First-principles data

| crystal | system | method | remark | result |
|---|---|---|---|---|
| the reaction SiF(CH3)3* → Si(CH3)3* + F* on Ru(0001) | - | harmonic transition-state theory on rev-vdW-DF2 | this method missed its lab check on barriers; a lower path, on which other bonds change too, may exist; only an estimate, as no saddle converged | log10 of the forward rate constant in s⁻¹ (200 °C) 0.5; log10 of the forward rate constant in s⁻¹ (300 °C) 2.6; log10 of the forward rate constant in s⁻¹ (400 °C) 4.0; log10 of the backward rate constant in s⁻¹ (300 °C, per site at unit coverages) 5.6; log10 of the reaction probability per collision from the gas (300 °C) -9.4 |
| the reaction MoO2(acac)2* + H* → MoO2(acac)* + Hacac* on Mo(110) precovered with 9.1 H per nm² | 1.75 nm² cell, Hacac: acetylacetone (enol), acac: acetylacetonate | harmonic transition-state theory on rev-vdW-DF2 | this method missed its lab check on clean surfaces' barriers; the barrier may be too high, as the path starts above the reactants' lowest state; the barrier may be too low, as DFT didn't follow the whole path; a lower path may have been missed; DFT didn't follow the whole path; may be too fast, as any rise to the separated fragments isn't counted | log10 of the forward rate constant in s⁻¹ (200 °C, per site at unit coverages) -11.1; log10 of the forward rate constant in s⁻¹ (300 °C, per site at unit coverages) -7.0; log10 of the forward rate constant in s⁻¹ (400 °C, per site at unit coverages) -4.2 |
| reaction Rh(cod)(Cp)* + O* → Rh(cod)* + cyclo[CH(O)CHCHCHCH]* on Rh(111) precovered with 7.6 O per nm² | 1.57 nm² cell, cod: 1,5-cyclooctadiene | harmonic transition-state theory on r²SCAN+rVV10//rev-vdW-DF2 | the same calculation in rev-vdW-DF2 missed its lab check on clean surfaces' barriers; the layer rearranges into a higher form than its reference, and a lower one may exist; the barrier may be too high, as the path starts above the reactants' lowest state; the search may have missed a lower arrangement of the layer; the barrier may be too low, as DFT didn't follow the whole path; the path may rise further; only an estimate, as no saddle converged; the slab's lower magnetic state isn't used; may be too fast, as any rise to the separated fragments isn't counted | log10 of the forward rate constant in s⁻¹ (200 °C, per site at unit coverages) -4.7; log10 of the forward rate constant in s⁻¹ (300 °C, per site at unit coverages) -1.8; log10 of the forward rate constant in s⁻¹ (400 °C, per site at unit coverages) 0.2 |
| the reaction SiN* → N* + Si* on Ir(211) | - | harmonic transition-state theory on rev-vdW-DF2 | this method missed its lab check on barriers | log10 of the forward rate constant in s⁻¹ (200 °C) 5.2; log10 of the forward rate constant in s⁻¹ (300 °C) 6.6; log10 of the forward rate constant in s⁻¹ (400 °C) 7.6; log10 of the backward rate constant in s⁻¹ (300 °C, per site at unit coverages) 1.2 |